First-principles data

| compound | space group | case | method | remark | result |
|---|---|---|---|---|---|
| HfSiS₄ | I4₁/amd, #141 | - | TPSS | - | directionally averaged hole effective mass (harmonic mean) 0.977 m_e |
| calcium carbodiimide | R3̄m, #166 | (0001) plane strained biaxially by +1.6% | GLLB-SC | - | directionally averaged hole effective mass (harmonic mean) 1.185 m_e |
| HgMg₂S₃ | P3m1, #156 | - | PBEsol | - | directionally averaged hole effective mass (harmonic mean) 0.365 m_e; VRH shear modulus G 16.92 GPa; E_VRH 46.30 GPa; c11 88.33 GPa; c12 48.38 GPa |
| zinc-blende boron nitride | - | +2.4% strain applied along the [110] axis | LDA | - | directionally averaged hole effective mass (harmonic mean) 0.556 m_e; strain energy Es 9.167 meV atom⁻¹; applied uniaxial stress (σ > 0 for tension) 20.82 GPa |
| delafossite ScCuO2 | R-3m | - | r2SCAN | doubtful | directionally averaged hole effective mass (harmonic mean) 0.996 m_e |
| silicon(IV) selenide | P3₂21, #154 | - | PBEsol | - | directionally averaged hole effective mass (harmonic mean) 0.804 m_e; VRH shear modulus G 11.29 GPa; E_VRH 29.86 GPa; c11 37.90 GPa; c12 25.34 GPa |
| BGaAl₂N₄ | I4̄, #82 | - | PBEsol | - | directionally averaged hole effective mass (harmonic mean) 0.616 m_e; VRH shear modulus G 144.5 GPa; E_VRH 358.7 GPa; c11 358.1 GPa; c12 162.3 GPa |
| dolomite (CaMgC₂O₆) | - | (0001) plane strained biaxially by -1% | PBE | doubtful | directionally averaged hole effective mass (harmonic mean) 3.686 m_e |